Formula & Space group & Method & Remark & Result & measured \\
\hline
Li-Al compound Li$_7$Al$_3$ & C2/m & r²SCAN & - & calculated E$_{gap}$ 0.0 eV & - \\
alpha-WB & I4$_1$/amd & r2SCAN+rVV10 & - & calculated E$_{gap}$ 0.0 eV & band gap = 0 eV (a metal, no gap) \\
Pb$_3$ZnSe$_2$Te$_2$ & Pmm2 & r²SCAN & doubtful & directionally averaged hole effective mass (harmonic mean) 0.281 m0 & - \\
PbO (lead oxide) & P4/nmm & r2SCAN+rVV10 & - & polycrystalline shear modulus in the Voigt-Reuss-Hill approximation 20.79 GPa; Hill Young's modulus E$_H$ 53.31 GPa; elastic stiffness coefficient c$_{11}$ 129.0 GPa; elastic stiffness coefficient c$_{12}$ 38.36 GPa; elastic stiffness coefficient c$_{13}$ 15.17 GPa; elastic stiffness coefficient c$_{33}$ 39.63 GPa & - \\